When Cr3Pt12Al (P4/mmm) is calculated with PBEsol+SOC, the net magnetization is 0.48 μB/atom.